Simulation summary

hybrid DFT (HSE06) run on LiFeHf2O6 [R3] (remark: doubtful: the result may have an error that comes from the set-up or the analysis) finished: average first-shell bond length around the Hf site = 2.066 angstrom